| Crystal | Space group | Method | Result |
|---|---|---|---|
| LiRuTeO6 | P42nm | hybrid DFT (HSE06) | calculated direct band gap 1.81 eV |
| Ni2PtCu intermetallic | Cmmm, no. 65 | DFT (r2SCAN) | magnetic moment at the Ni site 0.66 μB; magnetic moment at the Pt site 0.24 μB |
| CaLaPtAu | Amm2 | DFT (r2SCAN) | imaginary part of the dielectric constant due to interband transitions at 0.5 eV 55; imaginary part of the dielectric constant due to interband transitions at 0.75 eV 36; imaginary part of the dielectric constant due to interband transitions at 1 eV 27; imaginary part of the dielectric constant due to interband transitions at 1.25 eV 19; imaginary part of the dielectric constant due to interband transitions at 1.5 eV 13; imaginary part of the dielectric constant due to interband transitions at 2 eV 6.8 |
| parabrandtite (Ca2Mn(AsO4)2·2H2O) | - | r2SCAN+U | atomic volume 11 Å^3/atom |
| hafnium selenide Hf4Se | I-42d, no. 122 | DFT (r2SCAN) | atomic volume 21 Å^3/atom |
| copper tantalum sulfide CuTaS2 | P63/mmc, no. 194 | DFT (r2SCAN) | ⟨q_Bader⟩(Cu) 0.40 e; ⟨q_Bader⟩(Ta) 1.63 e; ⟨q_Bader⟩(S) -1.01 e |
| Li3MnSbO6 | C2 | r2SCAN+U | net magnetic moment μ 0.0 μB per atom |
| Y3NiPt2 intermetallic | P21/m, no. 11 | DFT (r2SCAN) | bulk modulus B 99 GPa |